Crystal  Symmetry  Case  Theory  Mean outward shift of the defect site's first shell of neighbours [Å]  Largest shift of a host atom [Å]
Au<sub>4</sub>MgSr<sub>2</sub>Ge<sub>3</sub>  P-4m2, No. 115  neutral Au vacancy defect (v<sub>Au</sub>) (site 3 of 3), 30 atoms per supercell  DFT (r2SCAN)  -0.154  0.420